DFT results

crystal, space group, method, r2SCAN gap without the coupling [eV]
monoclinic Rb2Tl2PtO6, C2/m, r²SCAN, 1.48
monoclinic SrHfSi2O7, P21/c, r²SCAN, 5.77
C22H40N4, P-1, r²SCAN, 2.00
triclinic Rb3AgO3, P-1, r²SCAN, 1.65
monoclinic InGeO3, C2/c, r²SCAN, 2.19
rhombohedral KLi2SbCl6, R-3, r²SCAN, 3.64
triclinic C28H24Cd2N6O12, P-1, r²SCAN, 3.04
orthorhombic AgBi2SbS5, Cmc21, r²SCAN, 0.73
rhombohedral Sr4CeTh3P8, R-3m, r²SCAN, 0.79
hexagonal Sr6GaN5, P63/mcm, r²SCAN, 0.52
triclinic ordered Rb2Sn0.5Si0.5Se3, P1, r²SCAN, 2.22
monoclinic Ba2AgBiO6, C2/m, r²SCAN, 0.85